Q: What does ωB97M-V//PBE0-D3(BJ) give for the gas-phase reaction RuO4 → RuO3 + O (remark: not checked against measurements; unsure, as CCSD(T) disagrees)?
A: The bond dissociation enthalpy at 298 K is 323.3 kJ mol⁻¹, the free energy change ΔG for the reaction at 298 K, 1 bar is 275 kJ mol⁻¹, the free energy change ΔG for the reaction at 500 K, 1 bar is 242 kJ mol⁻¹ and the free energy change ΔG for the reaction at 700 K, 1 bar is 210 kJ mol⁻¹.

Task: estimate the r²SCAN result for an In atom (with a share of the trapped electrons; neighbours O at 2.12, 2.26, 2.29 and 2.48 Å; nearest metal In at 2.89 Å; 1.85 Å from the defect) at an O vacancy (charge 0; the missing O was bonded to 2 In and 1 Ga; nearest metals In at 1.9 Å, In at 2.0 Å, Ga at 2.9 Å, Zn at 3.9 Å and Zn at 4.0 Å) in a-InGaZnO₄ (low density, 5.53 g/cc) (remark: not checked against measurements; a learned potential made the glass; with the core hole its sign may differ).
Answer: initial-state In 1s binding energy relative to the average for indium in the defect-free film 0.45 eV and In 1s BE shift (initial state only, same atom, defective minus pristine) 0.10 eV

Task: estimate the PBEsol result for C atoms dispersed at random in the lattice interstices of nickel monosilicide (NiSi) [#62] (6.2 per 100 host lattice sites, initially placed at the site picked by a machine-learned interatomic potential) (remark: the interstitials may not be on their most stable site; many defects may have changed form on relaxing; a cell changed shape, which a film might not allow).
Answer: ρ_calc 5.93 g/cc and relative volume difference from the pristine crystal with the same number of sites (uncertain by 0.5 percentage points or more) 4.4 %

Task: estimate the RPBE//r2SCAN+rVV10 result for the reaction Mo(C6H6)2 → Mo(C6H6)* + C6H6* on bare W(110) (1.13 nm² cell) (remark: r2SCAN+rVV10 missed its lab check on barriers; a higher saddle may lie on the way; crowded by its periodic images; the adsorbed molecule has a nearly broken bond).
Answer: activation energy from the adsorbed state 1.17 eV